DFT results

Calculations on a free-standing (111) film of 5 cation layers cut from monoclinic (P21/c) ZrO2 (with 2 × (O replaced by NH) on each face per 49 Å² cell) with r²SCAN+rVV10 (remark: not checked against measurements) yield an average metal–nitrogen bond distance for surface N bonded to 4 cations of 2.15 Å, an average net atomic charge (Bader) of surface nitrogen with 4 cation neighbors of -1.69 e, an average bond length d$_{avg}$ between surface NH$_2$ and its 2 coordinating cations of 2.33 Å, a mean Bader charge q$_B$ of surface NH$_2$ species shared by 2 metal centres of -0.65 e, an average metal–oxygen bond distance for surface O bonded to 2 cations of 2.02 Å and an average net atomic charge (Bader) of surface oxygen with 2 cation neighbors of -1.29 e.

Calculations on an unsupported 8-cation-layer (101) slab cleaved from ferroelectric o-Hf$_{0.5}$Zr$_{0.5}$O$_2$ (Pca21) (polar direction c, Hf/Zr/Hf/Zr plane sequence, each surface loses 1 O and gains as many NH per 37 Å² cell) with r²SCAN+rVV10 (remark: not checked against measurements) yield a mean bond length of N bound to 4 cations (inside the film) of 2.11 Å and a mean Bader charge of N bound to 4 cations (inside the film) of -1.66 e.

With r²SCAN+rVV10, we obtain for a free-standing (001) film of 6 cation layers cut from monoclinic (P21/c) HfO2 (with 1 × (3 O replaced by 2 N) on each face per 26 Å² cell) (remark: not checked against measurements) an average metal–nitrogen bond distance for surface N bonded to 4 cations of 2.19 Å, an average net atomic charge (Bader) of surface nitrogen with 4 cation neighbors of -1.73 e, an average metal–oxygen bond distance for surface O bonded to 2 cations of 2.03 Å and an average net atomic charge (Bader) of surface oxygen with 2 cation neighbors of -1.29 e.